Simulation summary

| Crystal | Space group | Case | Method | Remark | Result |
|---|---|---|---|---|---|
| CsCuBr3 (011) surface | C222_1, No. 20 | terminated by Br over Cu (out of CuBr), half a plane of Br, Br (out of CuBr) and Br, from the bulk band edges | r²SCAN+rVV10 | - | ionization potential 6.6 eV |
| Cu2O(SO4) | C2/m, No. 12 | (11-1) surface, terminated by half a plane of Cu over O, O, S and CuO2 | DFT (r2SCAN) | - | outer atoms move out from slab middle (Cu) -0.59 Å |
| GdxY1−xAlO3 (x = 0.25) | Pnma, No. 62 | random solid solution | DFT (r2SCAN) | - | volume 10 Å³/atom |
| skutterudite CoP3 | - | C on the P site | hybrid DFT (HSE06) | - | transition level above valence band (0/-1) 0.00 eV; transition level below conduction band (0/-1) 0.19 eV |
| MnAlF5 | Cmcm, No. 63 | Al–Mn antisite pair, charge: 0 | r²SCAN+U | - | energy to exchange two nearby atoms 1.59 eV |
| La5Si3O13 (0001) surface | P6_3/m, No. 176 | terminated by La over 3 O | DFT (r2SCAN) | - | tensile surface stress averaged over directions 0.2 N/m |
| Ir3Si2 | P-3m1, No. 164 | Ir–Si antisite pair, charge: 0 | DFT (r2SCAN) | - | energy to exchange two nearby atoms 4.41 eV |
| Sr2MgH6 | P-3m1, No. 164 | Cr on the Mg site | r²SCAN with HSE06 band edges | - | transition level above valence band (+4/+1) 1.12 eV; transition level below conduction band (+4/+1) 2.60 eV; transition level above valence band (+1/0) 2.68 eV; transition level below conduction band (+1/0) 1.04 eV; transition level above valence band (0/-1) 3.25 eV; transition level below conduction band (0/-1) 0.47 eV |
| BiCdS2Br | C2/m | Sn on Bi's site | r²SCAN with HSE06 band edges | further charges may be stable | zero phonon line (electron capture at charge 0) 1.53 eV; relaxation energy (electron capture at charge 0) 0.62 eV; mean phonon energy (electron capture at charge 0) 24 meV; lower bound on the Huang Rhys factor (electron capture at charge 0) 25.5; classical barrier to nonradiative capture (electron capture at charge 0) 0.33 eV; emission peak if radiative (electron capture at charge 0) 0.91 eV |
| Mg2HgSe3 | Cc, No. 9 | Li on the Mg site, position 4a, x/a = 0.0, y/b = 0.25, z/c = 0.5 | r²SCAN+rVV10 with HSE06 band edges | - | unpaired electrons (charge +1) 0.00; unpaired electrons (charge 0) 1; unpaired electrons (charge -1) 0.00 |
| chalcopyrite CuGaSe2 | I-42d | neutral Se vacancy, Se-rich | DFT (r2SCAN) | - | unrelaxed formation energy 3.92 eV; change of net moment 0.0 μB |
| In1.75Ga5.25Te10 | R32 | random alloy | r²SCAN+rVV10 | - | formation energy -0.4 eV/atom |
| chalcopyrite GaAs0.5P0.5 | I-42d, No. 122 | H interstitial defect | r²SCAN with HSE06 band edges | - | transition level above valence band (+1/-1) 1.04 eV; transition level below conduction band (+1/-1) 1.02 eV |
| orthorhombic SiSe2 | Ibam | P on Si's site | hybrid DFT (HSE06) | - | emission width at 300 K (hole capture at charge 0) 0.38 eV |
| IrVO5 (001) surface | C2/c, No. 15 | terminated by half a plane of Ir over O | DFT (r2SCAN) | - | tensile surface stress averaged over directions -0.8 N/m |
| Cu2PuBr8 | C2/m, No. 12 | - | r²SCAN+rVV10 | - | magnetic moment 0.4 μB/atom |